Q: What does DFT-r2SCAN give for Ba2PdGa2 (C2/m)?
A: The absorption cross section per particle volume (C_abs/V) for a small sphere immersed in water, 400 to 700 nm is 26 μm²/μm³ and the absorption cross section per particle volume (C_abs/V) for a small sphere immersed in water, 700 to 1350 nm is 6.5 μm²/μm³.